r2SCAN+D3(BJ) gives BiSb3S4Br4 (space group P1, No. 1) an ω_max(Γ) of the simulation cell of 324.8 1/cm and a mixing enthalpy with respect to C2/m SbSBr and C2/m BiSBr of -2.796 meV/atom.